DFT results

We ran HSEsol on a 2D sheet of Hf₄Se₃S₅ (remark: doubtful: it includes the strain energy of another functional's geometry) and found that its energy of mixing from HfSe2 and HfS2 as such sheets is 1.542 meV/atom. We ran HSE06 on a sheet of Hf3SeS5 (remark: doubtful: it includes the strain energy of another functional's geometry) and found that its energy of mixing from HfSe2 and HfS2 as such sheets is -0.298 meV/atom.